First-principles data

- Ag₂In₈Ga (C2/m): DFT (r2SCAN) second-order elastic constant C11 51.5 GPa, second-order elastic constant C12 40.1 GPa, second-order elastic constant C13 47.4 GPa, second-order elastic constant C22 56.1 GPa, second-order elastic constant C23 35.8 GPa, second-order elastic constant C33 61.8 GPa